Simulation summary

formula  space group  case  experiment  method  remark  formation energy per atom [eV per atom]
EuY2ReC7  Cmcm  -  -  PBE+U  -  0.47
MoGeSi  I4mm  -  -  DFT (PBE)  -  -0.30
RuOS  Cmmm  -  -  MS2  doubtful: it includes the strain energy of another functional's geometry  -0.61
HfAlN  P31m  -  -  DFT-LDA  doubtful: it includes the strain energy of another functional's geometry  -0.88
Dy4Fe6RhGe6  Im-3m  -  -  DFT (PBE)  -  -0.48
ordered Hf0.5Ti0.5C  P-6m2  -  -  DFT (PBEsol)  -  -0.81
In5Sn  R32  -  -  r2SCAN meta-GGA  doubtful: it includes the strain energy of another functional's geometry  0.06
Ag5In3Sn4  Pmm2  -  -  DFT (PBEsol)  -  0.03
NaCl-type lithium hydride  -  -  formation enthalpy -90.5 kJ/mol (fcc)  DFT (PBEsol)  -  -0.46
Tl4Ga4Se6TeS  Amm2  -  -  DFT (PBEsol)  doubtful: it includes the strain energy of another functional's geometry  -0.49
ordered GaSe0.5S0.5  P-6m2  -  -  rev-vdW-DF2  -  -0.67
Ti2WMoC4  C2/m  -  -  r2SCAN meta-GGA  -  -0.57
SrCaSbI  Pmmm  -  -  r2SCAN+D3(BJ)-ATM  doubtful: it includes the strain energy of another functional's geometry  -1.52
ordered PbSe0.4Te0.6  R3m  -  -  PET-MAD-S 1.6 (machine-learned potential)  doubtful: it relaxed to a cell whose proportions differ from the given one's by over 8%  -0.40
LiAg2Cl6  P321  -  -  SevenNet-0 (machine-learned potential)  -  -0.58
CoMnP  P-62m  started as P-62m  -  DFT (PBEsol)  -  -0.69
Ba3Zr2HfO9  P-3m1  -  -  DFT (PBE)  -  -3.35
Cr3NiBi4  P-3m1  -  -  LAK  doubtful: it includes the strain energy of another functional's geometry  0.26
PbCdSSe  R3m  -  -  vdW-DF-C09  -  -0.61
SnPb4SeTe4  R3m  -  -  AM05  doubtful: it includes the strain energy of another functional's geometry  -0.38
Li3AsTe4  I-42m  -  -  PW91  doubtful: it includes the strain energy of another functional's geometry  -0.48
magnesium metagermanate (MgGeO3)  Cm  -  MgGeO3 (phase not stated): formation enthalpy -1208.3 kJ/mol (298 K)  SevenNet-0 (machine-learned potential)  -  -1.97
Ga4N3P  Amm2  -  -  PET-OMat-S (machine-learned potential)  -  -0.28
FeCoNi2  Pmm2  -  -  PET-OMat-S (machine-learned potential)  -  -0.06
tetragonal zinc fluoride  -  -  formation enthalpy -179 kcal/mol  DFT (PBEsol)  -  -2.30
Ta2Nb5VN8  P3m1  -  -  DFT (PBE)  -  -0.76
YAlN2  I41/amd  -  -  SevenNet-l3i5 (machine-learned potential)  -  -1.24
berndtite (tin disulfide)  P-3m1  -  formation enthalpy -0.577 eV/atom (298 K)  r2SCAN+D3(BJ)  doubtful: it includes the strain energy of another functional's geometry  -0.60
Ga3AlN4  Pm  Pm order with 38% unlike pairs  -  DFT (PBEsol)  -  -0.85
GeSi4C5  I-4m2  -  -  DFT-LDA  doubtful: it includes the strain energy of another functional's geometry  -0.12
hexagonal yttrium orthoaluminate  -  -  YAlO3 (perovskite, Pnma): formation enthalpy -1813.4 kJ/mol, or -3.7589 eV/atom (298 K)  MACE-MPA-0+D3(BJ) (machine-learned potential)  -  -3.46
IrPtO4  P-3m1  -  -  PBE+D3(BJ)  -  -0.49